With detailed balance with unit sticking on rev-vdW-DF2, we obtain for Si2H6 adsorbed on Si-terminated NiSi2(111) (remark: this method missed its lab check on binding energies) a log10 of the desorption rate constant in s⁻¹ (200 °C) of 11.8, a log10 of the desorption rate constant in s⁻¹ (300 °C) of 12.3 and a log10 of the desorption rate constant in s⁻¹ (400 °C) of 12.6.
With rev-vdW-DF2 with spin-orbit coupling, we obtain for a vdW heterobilayer with MoSe$_2$ as the bottom layer and H-WSTe as the top layer (Te-W-S, Te at the interface) in AbA CbC registry (stacking order: bottom → top, anions: uppercase, in-plane lattices: strained to match) (remark: not checked against measurements) a valence band maximum relative to the vacuum above (at 0.06 of the way from Γ to K) of -5.953 eV, a share of the valence band maximum on layer 1 from the bottom of 2 %, a share of the valence band maximum on layer 2 from the bottom of 98 %, a conduction band minimum relative to the vacuum above (at K) of -5.351 eV, a share of the conduction band minimum on layer 1 from the bottom of 100 % and a share of the conduction band minimum on layer 2 from the bottom of 0.00 %.
With r2SCAN with semicore states, we obtain for a Zn atom (bonded to 4 O at 1.94 to 2.08 Å) in InGaZnO$_4$ (amorphous, quench rate = 270 K/ps) (pristine, quenched model 3) (remark: such values missed their lab check; a learned potential made the glass) a quadrupole coupling C_Q of ⁶⁷Zn of 16.1 MHz.
With r2SCAN, we obtain for a Ga atom (bonded to 5 O; 3.32 Å from the defect) at interstitial H (charge -1; as a hydroxyl; nearest metals Zn at 2.6 Å, Ga at 2.6 Å, Ga at 2.7 Å, In at 3.3 Å and In at 3.3 Å) in amorphous In-Ga-Zn oxide (In:Ga:Zn = 1:3:2) (remark: such values missed their lab check; a learned potential made the glass; metals trap two of the electrons, and in HSE06 such forms are almost never as stable as charge +1) a quadrupole coupling C_Q of ⁷¹Ga of 23.2 MHz and a field-gradient asymmetry η of 0.82.
With r2SCAN, we obtain for V$_3$S in I-42m, tetragonal (DFT-r2SCAN optimised crystal structure) a ballistic conductance per area (across the (001) plane) of 0.426 ×10¹⁵ S/m², a ballistic conductance per area (across the (100) plane) of 0.306 ×10¹⁵ S/m², a ballistic conductance per area (across the (110) plane) of 0.309 ×10¹⁵ S/m², a ballistic conductance per area (across the (101) plane) of 0.410 ×10¹⁵ S/m² and a ballistic conductance per area (across the (111) plane) of 0.397 ×10¹⁵ S/m².
With HSE06, we obtain for the gold-fluorine pair (Au$_{Si}$–F$_{i}$) in silicon-I (spin-polarized, total moment 1 μB at charge state +1 and 2 μB at charge state 0) (remark: it has rearranged away from the named sites; the spin is unsure; such values missed their lab check) an emission width at 0 K (electron capture at charge +1) of 0.08 eV and an emission width at 0 K (hole capture at charge 0) of 0.09 eV.
Calculations on the Cl + Ta system (two neutral atoms in free space) (lowest state found, impact parameter b = 0, vs. E$_{cm}$) with scalar-relativistic MP2 (remark: not checked against measurements; lacks spin-orbit coupling, which matters here) yield a distance of closest approach (at 10 eV) of 1.509 Å, a distance of closest approach (at 30 eV) of 1.316 Å and a distance of closest approach (at 100 eV) of 1.056 Å.
Calculations on the etch step CH2F2(g) → CH2F (on 1 O) + F (on 1 Zr) (CH2F2 breaking its C-F bond) on clean (-111) face of ZrO$_2$ in the monoclinic phase (cell area 1.33 nm²) with RPBE//r2SCAN+rVV10 (remark: not checked against measurements) yield an activation barrier (from the adsorbed state) of 1.40 eV, a transition-state energy (relative to the separated reactants) of 1.46 eV, a reverse barrier of 2.74 eV and an overall barrier (largest rise from any state to a later one) of 1.46 eV.
With harmonic transition-state theory on rev-vdW-DF2, we obtain for the reaction dmap* → CH3N(CH3)CH2C(CH3)O* + H* on Ni/Si-terminated NiSi(010) (axes b < a < c) (dmap: 1-dimethylamino-2-propoxide) (remark: this method missed its lab check on barriers; the barrier may be too low, as DFT didn't follow the whole path) a log10 of the forward rate constant in s⁻¹ (200 °C) of 3.2, a log10 of the forward rate constant in s⁻¹ (300 °C) of 4.9, a log10 of the forward rate constant in s⁻¹ (400 °C) of 6.1 and a log10 of the backward rate constant in s⁻¹ (300 °C, per site at unit coverages) of 1.9.
With RPBE//rev-vdW-DF2, we obtain for the reaction SiCl2* → SiCl* + Cl* on Si-terminated IrSi(011) (axes b < a < c) an activation barrier from the adsorbed reactant of 0.28 eV and an energy of the transition state relative to the gas-phase reactant of -1.97 eV.
With r2SCAN-D4/SMD//B3LYP-D4, we obtain for the aqueous cleavage of the Si-N bond of SiH3-NHSiH3 (a cluster model of hydrogen-rich nitride or polysilazane) by HF (3 further explicit waters, etchant at 1 mol/L, associative path) (remark: this method missed its lab check) a Gibbs energy of the reactant complex relative to the separated reactants (25 °C) of 27.2 kJ/mol, a Gibbs energy of the first transition state relative to the separated reactants (Si-F forms, 25 °C) of 57.5 kJ/mol, a Gibbs energy of the intermediate relative to the separated reactants (adduct, 25 °C) of -15.2 kJ/mol, a Gibbs energy of the second transition state relative to the separated reactants (Si-N breaks, 25 °C) of -0.8 kJ/mol and a Gibbs energy of the product complex relative to the separated reactants (25 °C) of -13.6 kJ/mol.
Calculations on tricarbonyl(2,3-dimethylbutadiene)ruthenium adsorbed on a full inhibitor layer of butanethiol (bound by BuSH → C4H9S* + ½ H2; 6.1 per nm²) on clean Cu(111) (in-plane cell area 1.48 nm², pressure of the gas 10 Pa) with transition-state theory on rev-vdW-DF2//r2SCAN+rVV10 (remark: not checked against measurements; with estimated vibrations) yield a log10 of the equilibrium fractional coverage by the intact molecule, ignoring reactions (250 °C) of -11.8.
With r2SCAN with HSE06 band edges, we obtain for beryllium substituting for carbon in 4H-silicon carbide (2a site, CN = 4 (Si), d$_{avg}$ = 1.89 Å) (remark: the host's gap may be too narrow) a transition level above valence band (+1/0) of 1.23 eV, a transition level below conduction band (+1/0) of 1.91 eV, a transition level above valence band (0/-1) of 1.81 eV, a transition level below conduction band (0/-1) of 1.33 eV, a transition level above valence band (-1/-2) of 2.41 eV and a transition level below conduction band (-1/-2) of 0.73 eV. When SiC (6H, P63mc) is measured, the defect level above the valence band is 0.38 eV (for Be, acceptor, Hall analysis) and the defect level above the valence band is 0.6 eV (for Be, acceptor, second of two levels, p-type, Hall effect). When SiC (phase not stated) is measured, the defect level above the valence band is 0.6 eV (for Be, acceptor, simplified-model analysis, Hall measurements) and the defect level above the valence band is 0.62 eV (for Be, acceptor, second of two levels, thermal activation energy at low concentration).
With r2SCAN, we obtain for N on O's site next to a vacancy of O in HfZrO4 in Pc (an ordered alloy, in its lowest form at each charge) (remark: the supercell may bias an open shell's anisotropy; not checked against measurements) a slope of the formation energy with tensile biaxial strain in the (001) plane (charge 0) of 38 meV/% and a slope of the formation energy with tensile strain under uniaxial stress along [100] (charge 0) of 18 meV/%.
Calculations on the gas-phase reaction TiCl4 + H2 → TiHCl3 + HCl with ωB97M-V//PBE0-D3(BJ) (remark: not checked against measurements) yield a reaction enthalpy at 298 K of 151.0 kJ/mol, a Gibbs energy of reaction at 298 K and 1 bar of 139 kJ/mol, a Gibbs energy of reaction at 500 K and 1 bar of 131 kJ/mol and a Gibbs energy of reaction at 700 K and 1 bar of 123 kJ/mol.
With HISS, we obtain for the antimony–vacancy pair (E center) (Sb$_{Ge}$–V$_{Ge}$) in diamond-cubic germanium in Fd-3m, cubic (spin-polarized, total moment 1 μB at charge state 0 and 2 μB at charge state -1) (remark: the spin is unsure; such values missed their lab check) a vertical emission energy if radiative (electron capture at charge 0) of 0.64 eV, a vertical photoionization energy (electron release from charge -1) of 0.85 eV, a vertical emission energy if radiative (hole capture at charge -1) of 0.21 eV and a vertical photoionization energy (hole release from charge 0) of 0.42 eV.